- O diffusion along the coincidence interface of W(001) with TiN(001), matched at 8:9 surface cells, rotated by 45°, TiN strained by -0.2% and -0.2%: DFT-r2SCAN (remark: this method missed its lab check; an idealized interface) ΔE for moving the solute from its most stable bulk W site to the segregation site (negative = downhill) -3.96 eV